First-principles data

Q: What does ωB97X-D3(BJ) give for the gas-phase ligand exchange Rh(acac)(cod) + AlCl3 → Rh(cod)Cl + Al(acac)Cl2 (acac: acetylacetonate, cod: 1,5-cyclooctadiene)?
A: The reaction entropy at 298 K and 1 bar is 18.2 J/(mol K) and the zero-point contribution to the reaction enthalpy is 0.6 kJ/mol.